We ran GGA-PBEsol on a (010) film of In5Ge (about 8 Å thick, with Sn for the outermost In) and found that its mean nearest-neighbour distance is 3.047 Å, its thickness excluding van der Waals radii is 5.181 Å and its first-neighbor distance from a substitutional site to the film's host atoms is 3.098 Å.

When Sr$_2$Ir$_2$Si (C2/c) is calculated with PET-OMat-S (machine-learned potential), the cell volume per atom is 22.7 Å^3/atom.

When FeRhCu$_2$ (I-4m2) is calculated with HSE, the net magnetic moment μ is 1.06 μB/atom.

When a substitutional I impurity at the Te site (I$_{Te}$) in Sc$_7$Te (Cmcm) (1 in 4) is calculated with r²SCAN, the D(E) averaged from about 0.4 eV below to about 0.4 eV above E$_F$ is 1.181 states/eV per atom.

We ran HSE on the (100) facet of YMnFeGe$_2$ (I-4m2) (5.8 Å film) and found that its theoretical VBM–CBM gap is 0.00 eV.

We ran GGA-PBEsol on the (100) facet of Cu$_2$HgSiS$_4$ (I-42m) (13.5 Å film) and found that its WF is 5.91 eV.

When PrZnSbO (P4/nmm) is calculated with TM, the theoretical electronic gap between occupied and empty levels is 0.000 eV.

We ran GGA-PBEsol on a substitutional Cu impurity at the Zn site (Cu$_{Zn}$) (site 2 of 2) in ordered Mg$_{0.125}$Zn$_{0.875}$O (I-4m2) (1 in 14) and found that its total spin moment per cell is 0.999 Bohr magnetons and its max. atomic spin moment m$_s$ is 0.548 Bohr magnetons.